Calculated properties

Calculations on a defect pair of aluminum at the gallium position and fluorine at the oxygen position in beta-gallium oxide (charge +1, on the Ga site with 6 O at 1.94 to 2.07 Å and the O site with 3 Ga at 1.84 to 1.94 Å) with DFT-r2SCAN yield a Bader charge of O (one atom 3.1 Å from the defect's centre) of -1.29 e, a Bader charge of O (mean over 2 atoms 3.2 Å from the defect's centre) of -1.30 e, a Bader charge of Ga (one atom 3.7 Å from the defect's centre) of 2.00 e, a Bader charge of O (one atom 3.8 Å from the defect's centre) of -1.28 e, a Bader charge of Ga (one atom 3.8 Å from the defect's centre) of 2.00 e and a Bader charge of O (one atom 4.0 Å from the defect's centre) of -1.30 e.

With r2SCAN+rVV10, we obtain for the reaction Si-N + NH3 → Si-NH2 + H-N of one molecule with one Si-N bond in a-SiOCN (11 at.% H, Si40O40N18C10H14 supercell) (at one 1.73 Å bond picked as typical, with the attacked Si bonded to 2 O, 1 N and 1 C, and the leaving N to 3 Si at angles of 116° and 118° to the bond) (remark: the glass is a bond-switching model; the attacked bond doesn't fully break; a higher saddle may lie on the way) a zero-point correction to the transition-state energy (relative to the free gas and the empty glass) of 0.01 eV.

With r2SCAN+rVV10, we obtain for the band of the O-H stretch of hydrogen-bonded OH bonded to Si (the highest in wavenumber of 3 such; one mode per cell) at the reacting site before the step O-H* + O-SiMe2(NMe2)* → (O)2SiMe2* + HNMe2 (earlier: SiMe2(NMe2)2 binds at O-H and loses NMe2 as HNMe2) on amorphous SiO2 with 4.1 OH/nm² (1.5 nm² cell) (remark: not checked against measurements; one small patch, and a learned potential made the glass) an infrared intensity (per cell, field normal to the surface) of 30 km/mol.

Calculations on F_1 on Ti(0001) with RPBE (remark: the same calculation in r2SCAN+rVV10 missed its lab check on barriers) yield a hopping diffusion barrier in the easiest direction of 0.339 eV.